Computed values

methylated amorphous SiO2 (a model of SiOCH), with 2.8 Si-CH3 and 1.4 OH per nm², reaction Ru(tmm)(CO)3 → Ru(tmm)(CO)2* + CO (Ru(tmm)(CO)3 = tricarbonyl(trimethylenemethane)ruthenium) at a full inhibitor layer of (dimethylamino)dimethyl(3,3,3-trifluoropropyl)silane (bound by SiMe2(C2H4CF3)(NMe2) + H* → SiC5H10F3* + C2H7N; 0.7 per nm²), 1.45 nm² cell, gas at 10 Pa
functional: transition-state theory on optB88-vdW//r²SCAN+rVV10
remark: not checked against measurements; one patch of a glass that a learned potential made; the slab may have a lower form; with estimated vibrations
log₁₀ of the net reaction rate per surface site (s⁻¹) at 150 °C, side reactions ignored: -14.8
log₁₀ of the net reaction rate per surface site (s⁻¹) at 250 °C, side reactions ignored: -12.0
log₁₀ of the net reaction rate per surface site (s⁻¹) at 350 °C, side reactions ignored: -10.1